RbEuP4O12 [P2_1/c]; r2SCAN shifted to the HSE06 gap; photon energy hν at the 1 per micron onset of direct absorption 3.73 eV; calculated offset of the absorption onset above the band gap 0.00 eV; photon energy hν at the 10 per micron onset of direct absorption 9.79 eV; optical absorption coefficient for vertical transitions at a wavelength of 589 nm 0.00 per μm; limiting efficiency of a 0.5-micrometre-thick solar cell based on the direct absorption spectrum 0.5 %
C12H15N3O4 [P1]; r2SCAN+rVV10 shifted to the HSE06 gap; photon energy hν at the 1 per micron onset of direct absorption 3.87 eV; calculated offset of the absorption onset above the band gap 0.05 eV; photon energy hν at the 10 per micron onset of direct absorption 4.09 eV; optical absorption coefficient for vertical transitions at a wavelength of 589 nm 0.00 per μm; limiting efficiency of a 0.5-micrometre-thick solar cell based on the direct absorption spectrum 0.1 %
MgTeO4 [P2_1/c]; r2SCAN shifted to the HSE06 gap; photon energy hν at the 1 per micron onset of direct absorption 3.67 eV; calculated offset of the absorption onset above the band gap 0.37 eV; photon energy hν at the 10 per micron onset of direct absorption 5.01 eV; optical absorption coefficient for vertical transitions at a wavelength of 589 nm 0.00 per μm; limiting efficiency of a 0.5-micrometre-thick solar cell based on the direct absorption spectrum 0.6 %
K2NaCdCl5 [Cmc2_1]; r2SCAN+rVV10 shifted to the HSE06 gap; photon energy hν at the 1 per micron onset of direct absorption 5.28 eV; calculated offset of the absorption onset above the band gap 0.19 eV; photon energy hν at the 10 per micron onset of direct absorption 5.94 eV; optical absorption coefficient for vertical transitions at a wavelength of 589 nm 0.00 per μm; limiting efficiency of a 0.5-micrometre-thick solar cell based on the direct absorption spectrum 0.0 %
NaLiThBr6 [P-31c]; r2SCAN+rVV10 shifted to the HSE06 gap; photon energy hν at the 1 per micron onset of direct absorption 5.41 eV; calculated offset of the absorption onset above the band gap 0.02 eV; photon energy hν at the 10 per micron onset of direct absorption 5.56 eV; optical absorption coefficient for vertical transitions at a wavelength of 589 nm 0.00 per μm; limiting efficiency of a 0.5-micrometre-thick solar cell based on the direct absorption spectrum 0.0 %
C3H8NO6PZn [P2_1/c]; r2SCAN+rVV10 shifted to the HSE06 gap; photon energy hν at the 1 per micron onset of direct absorption 6.99 eV; calculated offset of the absorption onset above the band gap 0.22 eV; photon energy hν at the 10 per micron onset of direct absorption 7.72 eV; optical absorption coefficient for vertical transitions at a wavelength of 589 nm 0.00 per μm; limiting efficiency of a 0.5-micrometre-thick solar cell based on the direct absorption spectrum 0.0 %
RbCdGaF6 [Imma]; r2SCAN shifted to the HSE06 gap; photon energy hν at the 1 per micron onset of direct absorption 7.26 eV; calculated offset of the absorption onset above the band gap 0.92 eV; photon energy hν at the 10 per micron onset of direct absorption 7.72 eV; optical absorption coefficient for vertical transitions at a wavelength of 589 nm 0.00 per μm; limiting efficiency of a 0.5-micrometre-thick solar cell based on the direct absorption spectrum 0.0 %
K3NdV2O8 [P2_1/m]; r2SCAN shifted to the HSE06 gap (remark: 4f levels left out); photon energy hν at the 1 per micron onset of direct absorption 5.27 eV; calculated offset of the absorption onset above the band gap 0.03 eV; photon energy hν at the 10 per micron onset of direct absorption 5.47 eV; optical absorption coefficient for vertical transitions at a wavelength of 589 nm 0.00 per μm; limiting efficiency of a 0.5-micrometre-thick solar cell based on the direct absorption spectrum 0.0 %
LaAlMoO6 [P312]; r2SCAN shifted to the HSE06 gap; photon energy hν at the 1 per micron onset of direct absorption 4.06 eV; calculated offset of the absorption onset above the band gap 0.40 eV; photon energy hν at the 10 per micron onset of direct absorption 4.27 eV; optical absorption coefficient for vertical transitions at a wavelength of 589 nm 0.00 per μm; limiting efficiency of a 0.5-micrometre-thick solar cell based on the direct absorption spectrum 0.0 %
CuAlI2Br2 [C2]; r2SCAN+rVV10 shifted to the HSE06 gap; photon energy hν at the 1 per micron onset of direct absorption 4.13 eV; calculated offset of the absorption onset above the band gap 0.17 eV; photon energy hν at the 10 per micron onset of direct absorption 4.71 eV; optical absorption coefficient for vertical transitions at a wavelength of 589 nm 0.00 per μm; limiting efficiency of a 0.5-micrometre-thick solar cell based on the direct absorption spectrum 0.0 %
Na2PbHfCl8 [P2/m]; r2SCAN+rVV10 shifted to the HSE06 gap; photon energy hν at the 1 per micron onset of direct absorption 3.61 eV; calculated offset of the absorption onset above the band gap 0.04 eV; photon energy hν at the 10 per micron onset of direct absorption 5.23 eV; optical absorption coefficient for vertical transitions at a wavelength of 589 nm 0.00 per μm; limiting efficiency of a 0.5-micrometre-thick solar cell based on the direct absorption spectrum 0.8 %
C10H17N5O5 [P2_1]; r2SCAN+rVV10 shifted to the HSE06 gap; photon energy hν at the 1 per micron onset of direct absorption 5.44 eV; calculated offset of the absorption onset above the band gap 0.21 eV; photon energy hν at the 10 per micron onset of direct absorption 5.83 eV; optical absorption coefficient for vertical transitions at a wavelength of 589 nm 0.00 per μm; limiting efficiency of a 0.5-micrometre-thick solar cell based on the direct absorption spectrum 0.0 %
CeMo3(BO3)4 [R32]; r2SCAN+U shifted to the HSE06 gap; photon energy hν at the 1 per micron onset of direct absorption 5.49 eV; calculated offset of the absorption onset above the band gap 1.55 eV; photon energy hν at the 10 per micron onset of direct absorption 6.54 eV; optical absorption coefficient for vertical transitions at a wavelength of 589 nm 0.00 per μm; limiting efficiency of a 0.5-micrometre-thick solar cell based on the direct absorption spectrum 0.0 %
KF·4H2O [P2_1/c]; r2SCAN+rVV10 shifted to the HSE06 gap; photon energy hν at the 1 per micron onset of direct absorption 7.50 eV; calculated offset of the absorption onset above the band gap 0.23 eV; photon energy hν at the 10 per micron onset of direct absorption 8.88 eV; optical absorption coefficient for vertical transitions at a wavelength of 589 nm 0.00 per μm; limiting efficiency of a 0.5-micrometre-thick solar cell based on the direct absorption spectrum 0.0 %
Ba2Cd(HPO4)2(H2PO4)2 [P2_1/c]; r2SCAN shifted to the HSE06 gap; photon energy hν at the 1 per micron onset of direct absorption 7.28 eV; calculated offset of the absorption onset above the band gap 0.69 eV; photon energy hν at the 10 per micron onset of direct absorption 7.92 eV; optical absorption coefficient for vertical transitions at a wavelength of 589 nm 0.00 per μm; limiting efficiency of a 0.5-micrometre-thick solar cell based on the direct absorption spectrum 0.0 %
Ca2VO3 [P-3m1]; r2SCAN+U shifted to the HSE06 gap; photon energy hν at the 1 per micron onset of direct absorption 3.43 eV; calculated offset of the absorption onset above the band gap 0.30 eV; photon energy hν at the 10 per micron onset of direct absorption 3.85 eV; optical absorption coefficient for vertical transitions at a wavelength of 589 nm 0.00 per μm; limiting efficiency of a 0.5-micrometre-thick solar cell based on the direct absorption spectrum 1.8 %